First-principles data

ZrCu4Ga in F-43m / PET-OMat-S (machine-learned potential) / average volume per atom 14.1 Å³ per atom
LaSnSbO6 in P-31m / r2SCAN / average volume per atom 14.5 Å³ per atom
HfIrIn5 in P4/mmm / PET-OMat-S (machine-learned potential) / average volume per atom 22.3 Å³ per atom
B4NP2As in Pmm2, under 3 GPa / LDA / average volume per atom 13.0 Å³ per atom
La2NiHfO6 in R-3 / r2SCAN (remark: not the ground state) / average volume per atom 12.9 Å³ per atom
Cd2Zn4SSe5 in Cm / HSE06 / average volume per atom 24.4 Å³ per atom
Pt2Cu3Al5 in P4/mmm / PBEsol / average volume per atom 13.6 Å³ per atom
V5Mn4Cu in P4/mmm / MACE-MPA-0 (machine-learned potential) / average volume per atom 12.1 Å³ per atom